PBEsol ΔSCF on r2SCAN+rVV10 geometries predicts that a C atom (in a molecule with no bond to the surface; bonded to 3 H and O) of intact adsorbed MeOH on am-SiO₂ with a surface OH concentration of 4.1 per nm² (coverage = 0.69/nm2) (remark: its lab check passed, but had no case like this; one small patch, and a learned potential made the glass; the surface is metastable, as it has a lower form) has a C 1s BE (vs. E_vac of the adsorbate-free surface, one-point calibration to experiment) of 292.10 eV.